compound  space group  system  theory  remark  ionization energy [eV]
HfS₂  Fd3̄m, #227  (111)-oriented surface, top layer half a plane of Hf, then 4 S, from the bulk band edges  r²SCAN  -  4.79
Li2TeO3  C2/c  (001) surface, ending in Te over O, from the bulk band edges  r2SCAN+rVV10  -  5.68
Sr₂La₂Cr₃MoO₁₂  C2/m, #12  (001)-oriented surface, top layer half a plane of Cr, then O, from the bulk band edges  r2SCAN+U  -  3.41
MgZrNi2Bi2  I-42d  (001) surface, ending in half a plane of Ni over MgZrBi2, from the bulk band edges  HSE  -  3.70
BiScO₃  R3c, #161  (101̄0)-oriented surface, top layer O, then O and BiSc, from the bulk band edges  HSE  -  6.49
orthorhombic antiperovskite Ba₃SiO  -  (010)-oriented surface, top layer half a plane of Ba, then BaSi, from the bulk band edges  r2SCAN+rVV10  -  2.22
Ca₃AsN  Pm3̄m, #221  (110)-oriented surface, top layer half a plane of Ca, then CaAsN, from the bulk band edges  HSE  The ionisation energy lies outside the usual range, so it may be wrong  1.90
GeSiO₄  P3₁21, #152  (0001)-oriented surface, top layer O, then Si, from the bulk band edges  r²SCAN  -  9.05
stillwellite-type BaBPO₅  -  (213̄0)-oriented surface, top layer O (out of BO₂), then BaPO₂ (out of Ba₂BP₂O₂), O, half a plane of O, BaP, BO (out of BO₂), O, 2 O (out of 3 O), O, BO₂, BaBPO₂ (out of Ba₂BP₂O₂), O, half a plane of O and BaP, from the bulk band edges  r²SCAN  -  7.20
MnFeSi2O6  C2/c  (001) surface, ending in O over O and O, from the bulk band edges  r2SCAN+U  -  5.67
NiS₆F₂  C2/m, #12  (111)-oriented surface, top layer F (out of SF), then Ni, F (out of SF) and S, from the bulk band edges  HSE  -  6.62
Mg₂ZnS₃  Cc, #9  (331̄)-oriented surface, top layer Mg₂ZnS₃, then Mg₂ZnS₃, from the bulk band edges  r²SCAN  -  6.65